Calculations on Np-237 Mossbauer data on cubic K2FeNpO6 (space group Fm-3m, #225) with DFT (r2SCAN) yield a neptunium isomer shift referenced to NpAl2 of -79 mm/s.
Calculations on orthorhombic SrCrU2N5 (space group Immm, #71) with DFT (r2SCAN) yield an effective mass of holes in the b direction of 6.0 m_0, an effective mass of holes in the c direction of 6.3 m_0 and a hole effective mass along a of 8.1 m_0.
With r2SCAN+U, we obtain for Tutton salt K2Ni(SeO4)2·6H2O a Se 4p electron count per atom (filled states) of 1.4, a mean energy of the filled selenium 4p states measured from the valence band edge of -5.28 eV, an O 2p electron count per atom (filled states) of 5.0 and a mean energy of the filled oxygen 2p states measured from the valence band edge of -2.99 eV.
Calculations on tetragonal YNi2Al2 (space group I4/mmm, #139) with DFT (r2SCAN) yield an imaginary dielectric function ε2 (interband only) at 0.5 eV of 52, an imaginary dielectric function ε2 (interband only) at 0.75 eV of 32, an imaginary dielectric function ε2 (interband only) at 1 eV of 28, an imaginary dielectric function ε2 (interband only) at 1.25 eV of 21, an imaginary dielectric function ε2 (interband only) at 1.5 eV of 14 and an imaginary dielectric function ε2 (interband only) at 2 eV of 10.
Calculations on tetragonal Nb4GaGe (space group P4/mcc, #124) with DFT (r2SCAN) yield a K0 of 184 GPa.
Calculations on the 121Sb Mössbauer spectrum of Na8SnSb4 (space group Fd-3m) with r2SCAN+rVV10 yield an antimony isomer shift referenced to InSb of 0.66 mm/s, a nuclear quadrupole coupling constant of antimony of -14.46 mm/s, an electric field gradient Vzz at Sb of 33.0 ×10²¹ V/m² and an asymmetry parameter of the electric field gradient at Sb of 0.00.
Calculations on tetragonal ZrNiPdAl5 (space group I4mm, #107) with DFT (r2SCAN) yield an absolute value of eQV_zz/h at the nickel nucleus of 4.31 MHz and a maximum nickel nuclear quadrupole resonance (NQR) frequency of 2.15 MHz.
Calculations on SrPdCuAl (space group R3m) with DFT (r2SCAN) yield an elastic stiffness constant C11 of 128 GPa, an elastic stiffness constant C12 of 57.8 GPa, an elastic stiffness constant C13 of 26.9 GPa, an elastic stiffness constant C33 of 89.5 GPa, an elastic stiffness constant C44 of 15.5 GPa and an elastic stiffness constant C14 of -0.7 GPa.
With DFT (r2SCAN), we obtain for orthorhombic PtCuZn (space group Imm2, #44) a calculated band gap including spin-orbit coupling of 0.00 eV.
With DFT (r2SCAN), we obtain for tetragonal UFe8Al4 (space group I4/mmm, #139) a cell volume per atom of 13.9 Å³ per atom.
Calculations on NiCoCl4 (space group P2/m) with r2SCAN+U+rVV10 yield an in-plane electron effective mass of 7.4 m_0, an n-type DOS effective mass of 18 m_0, a 300 K effective density of conduction-band states NC of 1.8e+21 cm⁻³, a CB1–CB2 separation within the CBM spin channel of 0.04 eV, a valence-band hole effective mass of 2.9 m_0 and an in-plane hole mass of 1.9 m_0.
With r2SCAN+rVV10, we obtain for orthorhombic RbLaCuSe3 (space group Cmcm, #63) a NN Cu–Se separation of 2.41 Å, a NN La–Se separation of 2.96 Å and a NN Rb–Se separation of 3.48 Å.
Calculations on orthorhombic NaNiPdO4 (space group Imma, #74) with r2SCAN+U yield an E_hull of 42 meV/atom and a calculated density of 5.27 g cm⁻³.
Calculations on monoclinic KHF (space group C2/m, #12) with r2SCAN+rVV10 yield a ΔHf of -1.93 eV atom⁻¹.
Calculations on tetragonal TiTaWRh (space group P4mm, #99) with DFT (r2SCAN) yield a ρλ along the worst axis of 37.3 ×10⁻¹⁶ Ω m².
With DFT (r2SCAN), we obtain for Mg6SeS5 (space group C2/m) an n-type DOS effective mass of 0.75 m_0, a 300 K effective density of conduction-band states NC of 1.6e+19 cm⁻³, an energy difference between the first and second conduction bands of 1.36 eV, a valence-band hole effective mass of 1.0 m_0, a valence band DOS mass of 2.6 m_0 and an effective density of states in the valence band at 300 K of 1.1e+20 cm⁻³.
With DFT (r2SCAN), we obtain for SrCaAl2Si2 (space group P-3m1) an absolute value of eQV_zz/h at the calcium nucleus of 0.517 MHz, a maximum calcium nuclear quadrupole resonance (NQR) frequency of 0.111 MHz, an electric field gradient Vzz at Al of 0.43 ×10²¹ V/m², an asymmetry parameter of the electric field gradient at Al of 0.00, an absolute value of eQV_zz/h at the aluminum nucleus of 1.54 MHz and a maximum aluminum nuclear quadrupole resonance (NQR) frequency of 0.462 MHz.
With DFT (r2SCAN), we obtain for hexagonal CrNi7 (space group P-6m2, #187) a Fermi-level DOS projected onto Cr 3d orbitals (per eV per Cr atom) of 1.35 and a Fermi-level DOS projected onto Ni 3d orbitals (per eV per Ni atom) of 1.26.
With r2SCAN+U, we obtain for ZnMnGeO4 (space group Pnma) a Zn 3d electron count per atom (filled states) of 9.9, a mean energy of the filled zinc 3d states measured from the valence band edge of -5.27 eV, a Mn 3d electron count per atom (filled states) of 5.2, a mean energy of the filled manganese 3d states measured from the valence band edge of -2.07 eV, a Ge 4s electron count per atom (filled states) of 0.5 and a mean energy of the filled germanium 4s states measured from the valence band edge of -8.11 eV.
With r2SCAN+rVV10, we obtain for 2H-NbTe2 (space group P63/mmc, #194) a bandwidth of hyperbolic dispersion of 0.02 eV and an avg. Im ε_inter for λ from 800 to 2500 nm of 11.
Calculations on orthorhombic Y7S (space group Cmcm, #63) with DFT (r2SCAN) yield a total magnetic moment per atom of 0.00 μB/atom.
With r2SCAN+U shifted to the HSE06 gap, we obtain for monoclinic CuCo(SO4)2 (space group P21/c, #14) a refractive index in the long-wavelength limit of 1.75, a clamped-ion dielectric permittivity ε(∞) of 3.06, a refractive index at a wavelength of 589 nm of 1.79, an optical anisotropy Δn in the long-wavelength limit of 0.093, a birefringence at 589 nm of 0.128 and an Abbe's number of 20.
With r2SCAN shifted to the HSE06 gap, we obtain for rhombohedral Li4Sn3O8 (space group R-3m, #166) an E_onset (direct absorption, α = 1/μm) of 4.90 eV, a calculated absorption edge offset above Eg of 0.47 eV, an E_onset (direct absorption, α = 10/μm) of 5.48 eV, a linear absorption coefficient (direct transitions, 589 nm) of 0.00 per μm and a maximum theoretical PV efficiency for a 0.5-micrometer-thick absorber (direct absorption only) of 0.0 %.
Calculations on tetragonal EuMnNH2 (space group P4/mmm, #123) with DFT (r2SCAN) yield a mean Eu Bader volume of 16.4 Å³, a mean Mn Bader volume of 9.8 Å³, a mean N Bader volume of 12.4 Å³ and a mean H Bader volume of 6.3 Å³.